monoclinic BeSnAsP (space group Cc) was studied in r2SCAN shifted to the HSE06 gap, where its n(0) equals 3.20, its ε_inf equals 10.3, its refractive index at 589 nm equals 3.76, its birefringence Δn at long wavelengths equals 0.156, its 589 nm birefringence equals 0.329 and its direct absorption onset at α = 1 μm⁻¹ equals 2.13 eV.

Within r2SCAN, rhombohedral Y8SiSe3S4 (space group R-3m) (remark: metallic, and in good metals electrons carry most of the heat) is found to have a Pugh's ratio B/G of 1.67, a longitudinal wave speed cL of 5.55 km/s, a vt of 3.20 km/s, a vm of 3.55 km/s, a Debye temperature of 374 K and a minimum lattice thermal conductivity κ_min of 0.83 W/mK.

Within r2SCAN, cubic La3Ru4Ge4 (space group I-43m) is found to have a shear modulus G of 43.9 GPa, an E of 118 GPa, a Poisson ratio of 0.35, a density ρ of 8.20 g/cm³, a modulus of hydrostatic compression of 129 GPa and a universal anisotropy index A^U of 0.03.

monoclinic Mn4Pd5Pt (space group C2/m) was studied in r2SCAN, where its formation energy equals -0.5 eV per atom.

Within r2SCAN, orthorhombic MnSnVSe3 (space group Cmcm) is found to have a DOS at EF with SOC of 0.37 per eV per atom.

Within r2SCAN+rVV10, tetragonal Tl4OF2 (space group I-42m) is found to have a formation energy of -1.3 eV per atom.

WMoTe2Se2 (space group P3m1) was studied in r2SCAN+rVV10 shifted to the HSE06 gap, where its theoretical E_onset − Eg equals 0.85 eV, its direct absorption onset at α = 10 μm⁻¹ equals 1.64 eV, its α at 589 nm (direct transitions only) equals 24 per μm and its maximum theoretical PV efficiency for a 0.5-micrometer-thick absorber (direct absorption only) equals 10.1 %.

Within HSE06, monoclinic SrPd2S4 (space group P21/m) is found to have a theoretical direct gap Eg^dir of 1.95 eV and a theoretical electronic band gap Eg with SOC included of 1.72 eV.